bare (111)-oriented copper surface, surface Cu atom (bonded to 9 Cu, and to Br of the adsorbate; level with the adsorbate-free surface's top heavy atom; one of 10 alike) beside reacted SnBr4 (split into Br2Sn (on Cu) and 2 × Br (on Cu)), surface coverage 1.14 nm⁻² by RPBE ΔSCF on r2SCAN+rVV10 geometries (remark: its lab check passed, but had no case like this; other products may be lower) -> Fermi-referenced Cu 2p3/2 XPS binding energy calibrated to a single measured peak 932.66 eV, Cu 2p3/2 chemical shift referenced to the substrate's own Cu 2p3/2 line -0.15 eV